Calculated properties

crystal  symmetry  case  method  remark  result
LuRu2Si2  I4/mmm, no. 139  neutral lutetium-on-ruthenium antisite (Lu_Ru), 25-atom supercell  DFT-PBE  -  electronic density of states near the Fermi level (within about 0.4 eV) 0.524 states/eV per atom
Ti2AlN  P63/mmc, no. 194  neutral nitrogen vacancy defect (Vac_N), 32-atom supercell  DFT-PBE  -  electronic density of states near the Fermi level (within about 0.4 eV) 0.560 states/eV per atom
NiPdMn2  I4/mmm  -  WC  not the ground state  electronic density of states near the Fermi level (within about 0.4 eV) 0.580 states/eV per atom; spin polarization ratio near the Fermi energy -29.25 %; largest single-site spin moment (m_max) 3.641 Bohr magnetons
nickel  Fm-3m, no. 225  substitutional manganese impurity (Mn_Ni), dopant: Mn, 12.5%  DFT-PBEsol  -  electronic density of states near the Fermi level (within about 0.4 eV) 1.221 states/eV per atom; spin polarization ratio near the Fermi energy -45.00 %; net spin magnetization integrated over the cell 7.795 Bohr magnetons; largest single-site spin moment (m_max) 3.088 Bohr magnetons